Computed values

[r²SCAN] Na2NiInF7 (Imma): magnetic moment = 0.00 μB/atom [lab value: saturation moment per atom 0.00245 μB (spontaneous moment, extrapolated to 0 K, magnetisation)]
[SevenNet-0 (machine-learned potential)] tantalum tungsten molybdenum phosphide TaWMoP3 (R3): formation energy per atom = -0.67 eV atom⁻¹
[GGA-PBEsol] Mo5CrN6 (C2/m), -3% biaxial strain in the (001) plane: average volume per atom = 9.1 Å³ per atom
[GGA-PBEsol] Zr2TiGeO8 (Cm), +3% biaxial strain in the (100) plane, other dimensions held: strain energy per atom = 21.58 meV/atom, mean biaxial stress (tension positive) = 8.297 GPa